First-principles data

compound	space group	theory	lattice constant a [Å]	lattice constant b [Å]	lattice constant c [Å]	β of the conventional cell [°]
wolframite-type MgMoO4	P2/c	r²SCAN	4.690	5.700	4.885	90.03